Calculated properties

| Crystal | Space group | System | Theory | ²⁷Al quadrupolar coupling constant [MHz] | EFG asymmetry parameter η | Atomic spin population (Voronoi partitioning) [electrons] | net s-electron spin within the atom's projector augmented-wave sphere [electrons] | Atomic p spin population ρ_p (PAW sphere) [electrons] | d-orbital spin population in the atom's PAW sphere [electrons] |
|---|---|---|---|---|---|---|---|---|---|
| w-AlN | - | Co at the Al position, charge -2, spin 1, about C1 symmetry, nucleus: Al with 4 N at 1.81 to 1.92 Å, 3.02 Å from the atom with the most spin | DFT-HSE06 | -7.52 | 0.22 | -0.008 | 0.001 | -0.001 | -0.001 |
| α-Al2O3 | #167 | defect pair of a vacancy on the Al sublattice and Zn at the Al position, charge -2, spin 1, about C1 symmetry, nucleus: Al with 6 O at 1.83 to 1.99 Å, 1.92 Å from the atom with the most spin | DFT-HSE06 | 3.21 | 0.46 | -0.006 | -0.003 | -0.004 | -0.001 |